Simulation summary

r2SCAN run on Cr2NbC2 (space group #164) finished: energy relative to competing phases = 10 meV/atom, electronic density of states at the Fermi level N(EF) = 0.31 per eV per atom
r2SCAN run on Al4Si3 (space group #146) finished: theoretical density = 3.06 g/cm3, energy relative to competing phases = 259 meV/atom, cohesive energy of the solid = 3.79 eV per atom, electronic density of states at the Fermi level N(EF) = 0.37 per eV per atom
r2SCAN run on AuRh5C4 (space group #147) finished: theoretical density = 9.88 g/cm3, energy relative to competing phases = 85 meV/atom, cohesive energy of the solid = 6.02 eV per atom, electronic density of states at the Fermi level N(EF) = 0.77 per eV per atom
r2SCAN run on MoMn2B4 (space group Immm), (121) surface finished: surface energy γ = 1.98 J m⁻²
r2SCAN run on Bi3RhCa3 (space group #12) finished: theoretical density = 6.46 g/cm3, energy relative to competing phases = 73 meV/atom, cohesive energy of the solid = 3.41 eV per atom, electronic density of states at the Fermi level N(EF) = 0.49 per eV per atom
r2SCAN run on Sn19Ag12 (space group #11), spin polarization neglected finished: cell volume per atom = 28.0 Å³ per atom
r2SCAN run on WScMgNaO6 (space group #4) finished: G-modulus = 80 GPa, modulus of elasticity = 203 GPa
r2SCAN run on MoZn2O5 (space group #15) finished: cell volume per atom = 13.8 Å³ per atom